Calculated properties

Q: What does r²SCAN+rVV10 give for the reaction Al-O + HF → Al-F + H-O of one molecule with one Al-O bond in glassy MgAl2O4 (single bond site chosen for a low-lying transition state (Al–O, 1.84 Å), Al attacked with 5 O bonded, O leaving with 2 Al and 1 Mg bonded at 94° and 141° to the bond, in the final (product) state) (remark: a learned potential made the glass; other bonds change too; the attacked bond doesn't fully break)?
A: The leaving-group distance d(Al–O_lg) at the attacked Al is 2.08 Å, the Al–F_mol distance at the attacked Al is 1.78 Å, the distance of the transferred hydrogen atom from the molecule's fluorine atom is 3.58 Å and the distance between the leaving-group oxygen and the transferring hydrogen is 0.98 Å.